Within r²SCAN, rhombohedral Hf₂N (R-3m) is found to have an elastic stiffness constant C44 of 5.07 GPa.
Within PET-OMat-S (machine-learned potential), tetragonal Sc₃Ru₂Al (P4/mmm) is found to have an elastic stiffness constant C44 of 49.26 GPa, a Hill-averaged Poisson ratio of 0.301, a polycrystalline longitudinal elastic wave velocity v_l of 5.522 km/s, a polycrystalline shear wave velocity of 2.944 km/s and a θ_D from the mean sound velocity of 376.4 K.
tetragonal CuIn₄AlTe₈ (P-42m) was studied in PET-OMat-S (machine-learned potential), where its elastic stiffness constant C44 equals 19.23 GPa, its Hill-averaged Poisson ratio equals 0.256, its polycrystalline longitudinal elastic wave velocity v_l equals 2.780 km/s, its polycrystalline shear wave velocity equals 1.591 km/s and its θ_D from the mean sound velocity equals 160.4 K.
La2ScAg (P4mm) was studied in PET-OMat-S (machine-learned potential), where its elastic stiffness constant C44 equals 27.21 GPa, its Hill-averaged Poisson ratio equals 0.264, its polycrystalline longitudinal elastic wave velocity v_l equals 3.067 km/s, its polycrystalline shear wave velocity equals 1.738 km/s and its θ_D from the mean sound velocity equals 188.3 K.
Within MACE-MPA-0 (machine-learned potential), tetragonal CaMg₃La₂ (P4/mmm) is found to have an elastic stiffness constant C44 of 29.16 GPa and a Hill-averaged Poisson ratio of 0.252.
Within PET-OMAD-S (machine-learned potential), tetragonal NbRuMo₂ (P4/mmm) is found to have an elastic stiffness constant C44 of 77.23 GPa, a Hill-averaged Poisson ratio of 0.358, a polycrystalline longitudinal elastic wave velocity v_l of 5.782 km/s, a polycrystalline shear wave velocity of 2.716 km/s and a θ_D from the mean sound velocity of 366.1 K.
Within GFN1-xTB (tight binding), tetragonal Al₄PAs₃ (P-4m2) is found to have an elastic stiffness constant C44 of 40.25 GPa, a Hill-averaged Poisson ratio of 0.309, an empirical-model Hv of 4.554 GPa, a polycrystalline longitudinal elastic wave velocity v_l of 5.580 km/s, a polycrystalline shear wave velocity of 2.934 km/s and a θ_D from the mean sound velocity of 351.0 K.
Within PBEsol, Ni2Zn2Ge (P-3m1) is found to have an elastic stiffness constant C44 of 55.29 GPa, a Hill-averaged Poisson ratio of 0.315, a polycrystalline longitudinal elastic wave velocity v_l of 5.246 km/s, a polycrystalline shear wave velocity of 2.725 km/s and a θ_D from the mean sound velocity of 383.1 K.
Within rev-vdW-DF2, rhombohedral H₆S₂IBr (R3m) is found to have an elastic stiffness constant C44 of 10.89 GPa, a highest phonon frequency at q = 0 for the cell used in the calculation of 2148 cm⁻¹, an enthalpy of mixing ΔH_mix from the R3m end members H₃SBr and H₃SI of 3.018 meV/atom and a Hill-averaged Poisson ratio of 0.268.
Within PET-MAD-S 1.6 (machine-learned potential), tetragonal Zn₂SnSiSb₄ (I-4) is found to have an elastic stiffness constant C44 of 35.07 GPa, a highest phonon frequency at q = 0 for the cell used in the calculation of 323.5 cm⁻¹, a Hill-averaged Poisson ratio of 0.267, a polycrystalline longitudinal elastic wave velocity v_l of 3.973 km/s, a polycrystalline shear wave velocity of 2.240 km/s and a θ_D from the mean sound velocity of 240.4 K.
Within PBEsol, InGa2Sb3 (I-4m2) is found to have an elastic stiffness constant C44 of 33.37 GPa, a Hill-averaged Poisson ratio of 0.269, an empirical-model Hv of 3.970 GPa, a polycrystalline longitudinal elastic wave velocity v_l of 3.846 km/s, a polycrystalline shear wave velocity of 2.163 km/s and a θ_D from the mean sound velocity of 229.3 K.
Ti4MoV3C4 (R3m) was studied in PET-OMAD-S (machine-learned potential) (remark: doubtful: the cell is unstable against strain in DFT), where its elastic stiffness constant C44 equals 27.86 GPa, its Hill-averaged Poisson ratio equals 0.416, its polycrystalline longitudinal elastic wave velocity v_l equals 6.078 km/s, its polycrystalline shear wave velocity equals 2.308 km/s and its θ_D from the mean sound velocity equals 341.1 K.